crystal & symmetry & case & functional & remark & density of states N(E) averaged over approximately EF ± 0.2 eV [states/eV per atom] \\
\hline
tetragonal SrRuGa & P4/nmm & - & HSE06 & - & 0.371 \\
molybdenum disilicide (MoSi2) & - & (001)-oriented film, approximately 8 Å thick & PBEsol & - & 0.530 \\
tetragonal AgIn4 & I4/m & (1 0 0) slab, 3.4 Å thin film & r2SCAN & doubtful & 0.648 \\
LaAlSi2 & P-3m1 & (11-20) surface, 4.2 Å film & PBEsol & - & 0.648 \\
rhombohedral SrMgPd4Sn2 & R-3m & (11-20) slab, 6.8 Å thin film & HSE12s & doubtful & 0.354 \\
monoclinic Pd6Au2Ag & C2/m & - & HSE12s & - & 0.585 \\
tetragonal CoCu8 & I4/mmm & (0 0 1) slab, 3.6 Å thin film & r2SCAN & doubtful & 0.396 \\
orthorhombic LuNiAl2 & Cmcm & (0 0 1) slab, 10.2 Å thin film & r2SCAN & - & 0.523 \\